| Crystal | Space group | Functional | Remark | Result |
|---|---|---|---|---|
| C5H8O3S2 | P21/c | r²SCAN with spin–orbit coupling | - | valence-band spin splitting 0.00 meV; spin-splitting coefficient αVB 0.00 eV Å; spin splitting of the conduction band 0.00 meV; spin-splitting coefficient α for conduction electrons 0.00 eV Å |
| Cu(HSeO3)2 | P21/c | r²SCAN+U | - | mean Cu spin magnetic moment including the spin polarization it induces 1 μ_B |
| (H3O)CF3SO3 | P21/c | r²SCAN+rVV10 | - | average electron effective mass 1.20 m_0 |
| orthorhombic SmMnO3 | - | r²SCAN+U | - | net magnetic moment excluding 4f moments 4 μB per formula unit; magnetization excluding 4f moments 0.79 T |
| CaInP | P4/nmm | r²SCAN+rVV10 | - | elastic constant C11 86.2 GPa; elastic constant C12 43.9 GPa; elastic constant C13 18.3 GPa; elastic constant C33 89.2 GPa; elastic constant C44 24.3 GPa; elastic constant C66 42.7 GPa |
| LaCoRhGe2 | I-4m2 | r²SCAN | - | elastic constant C11 195 GPa; elastic constant C12 68.4 GPa; elastic constant C13 82.5 GPa; elastic constant C33 154 GPa; elastic constant C44 68.9 GPa; elastic constant C66 47.2 GPa |
| Sr2VO4 | P21/c | HSE06 | - | size of the largest magnetic moment inside any vanadium atomic sphere 0.69 μ_B |
| Ta4W2Ga3C3 | C2/c | r²SCAN | - | tantalum 5d density of states at the Fermi energy per eV per tantalum atom 0.48; tungsten 5d density of states at the Fermi energy per eV per tungsten atom 0.74; gallium 4s density of states at the Fermi energy per eV per gallium atom 0.044; gallium 4p density of states at the Fermi energy per eV per gallium atom 0.13; carbon 2p density of states at the Fermi energy per eV per carbon atom 0.088 |
| Np2Be4AlSi3 | P-4m2 | r²SCAN | - | mean imaginary dielectric constant ε₂ due to interband transitions at wavelengths of 800 to 2500 nm 31 |
| NaLi4Cl5 | C2/m | r²SCAN | - | shortest Li–Cl bond length 2.52 angstrom; shortest Na–Cl bond length 2.70 angstrom |
| CdMnPa2O8 | C2 | r²SCAN | - | enthalpy of formation -2.89 eV per atom |
| Na7PaS6 | R3 | HSE06 | - | calculated smallest direct gap 3.37 eV; calculated E_gap with SO coupling 3.17 eV; calculated smallest same-k valence-to-conduction gap with SOC 3.19 eV |
| Rb4AuH3 | Pmmm | r²SCAN+rVV10 | - | energy separation between the two highest valence bands 0.12 eV |
| ZrGaH | Pnma | r²SCAN | - | zirconium 4d density of states at the Fermi energy per eV per zirconium atom 0.34; gallium 4s density of states at the Fermi energy per eV per gallium atom 0.008; gallium 4p density of states at the Fermi energy per eV per gallium atom 0.066; hydrogen 1s density of states at the Fermi energy per eV per hydrogen atom 0.006 |
| Sc8SbAs3Te4 | R-3m | r²SCAN | - | average Bader volume of Sc 12.0 Å³; average Bader volume of Sb 36.5 Å³; average Bader volume of As 31.8 Å³; average Bader volume of Te 37.6 Å³ |
| BaYAgTe2S | Cmcm | r²SCAN | - | r2SCAN band gap without spin-orbit coupling 1.18 eV |
| K2CaSnBr6 | R3 | r²SCAN+rVV10 shifted to the HSE06 gap | - | photon energy hν at the 1 per micron onset of direct absorption 4.14 eV; calculated absorption edge offset above Eg 0.03 eV; photon energy hν at the 10 per micron onset of direct absorption 4.24 eV; coefficient of direct absorption for 589 nm light 0.00 per μm; ideal solar cell efficiency η (thickness L = 0.5 μm, direct absorption) 0.0 % |
| Sc5RhZn4 | P4/mmm | r²SCAN | metallic, and in good metals electrons carry most of the heat | bulk modulus divided by modulus of rigidity 2.01; vl 5.30 km s⁻¹; vt 2.90 km s⁻¹; mean sound velocity vm 3.23 km s⁻¹; TD 367 K; κph,min 0.90 W/(m K) |
| BaPt2Ga2 | P4/nmm | r²SCAN | - | average Bader volume of Ba 23.9 Å³; average Bader volume of Pt 25.5 Å³; average Bader volume of Ga 15.1 Å³ |
| Cu2NpCl6 | P21/c | r²SCAN+rVV10 | - | μ_Cu -0.05 μ_B; μ_Np 2.95 μ_B |
| Y2InSn | P21/m | r²SCAN | - | bare conduction-electron plasma energy Ep 3.30 eV; smallest principal Drude plasma energy ħω_p 2.12 eV; lowest volume plasmon energy Ep 12.86 eV; solar absorptance of an opaque sample 54 %; daylight transmittance of a 10 nm film 33 %; width of the hyperbolic frequency range 0.00 eV |
| CuGaSn | F-43m | HSE06 | - | calculated bandgap 0.00 eV |
| ZrRuRhPt | Pmmm | r²SCAN | - | lightness (L*) 77; CIELAB a* 2; CIELAB b* (+ yellow, − blue) -4; chroma C* 4 |
| NaAt·2H2O | P-1 | r²SCAN+rVV10 | - | density-of-states mass md* for holes 9.9 m_0; effective density of states at the valence band edge at room temperature 7.8e+20 cm⁻³; energy separation between the two highest valence bands 0.08 eV |
| Na2BaMg(PO4)2 | P-3 | HSE06 | - | calculated bandgap 7.09 eV |
| C13H14Cl2CoN2 | Imm2 | r²SCAN+rVV10 | - | average Bader volume of N 12.3 Å³; average Bader volume of H 5.6 Å³; average Bader volume of Co 12.1 Å³; average Bader volume of C 10.1 Å³; average Bader volume of Cl 32.2 Å³ |
| Ti2Co3Ga2 | R-3m | r²SCAN | - | magnitude of e²qQ/h at the Ga site 22.1 MHz; frequency of the uppermost Ga NQR line 11.0 MHz |
| Ti8BiSb2 | C2/m | r²SCAN | - | titanium 3d density of states at the Fermi energy per eV per titanium atom 0.67; bismuth 6s density of states at the Fermi energy per eV per bismuth atom 0.005; bismuth 6p density of states at the Fermi energy per eV per bismuth atom 0.062; antimony 5s density of states at the Fermi energy per eV per antimony atom 0.009; antimony 5p density of states at the Fermi energy per eV per antimony atom 0.086 |
| beta-C2H2CaO4 | - | r²SCAN+rVV10 | - | E above hull 147 meV atom⁻¹; E_coh 5.34 eV per atom; mass per unit volume 2.10 g/cm³ |
| Mg3PN | Pnma | r²SCAN | - | P-site Vzz -0.37 ×10²¹ V/m²; asymmetry parameter of the electric field gradient at P 0.89; N-site Vzz -0.59 ×10²¹ V/m²; asymmetry parameter of the electric field gradient at N 0.51; magnitude of e²qQ/h at the N site 0.291 MHz; frequency of the uppermost N NQR line 0.256 MHz |
| Ba5Ga5Ge | P-6m2 | r²SCAN | - | σ_abs/V for a small spherical nanoparticle in water at λ = 400–700 nm 14 μm²/μm³; σ_abs/V for a small spherical nanoparticle in water at λ = 700–1350 nm 4.6 μm²/μm³ |
| Tl2SrMgCl6 | R-3 | r²SCAN+rVV10 | - | energy separation between the two highest valence bands 0.00 eV |